Computed values

Crystal  Space group  Case  Theory  Remark  Surface energy per unit area [J m-2]
B2 Ca2 O7 Si1  P-42_1m, No. 113  (100) surface plane, 10.6-Å-thick slab  LDA  doubtful: it includes the strain energy of another functional's geometry  1.1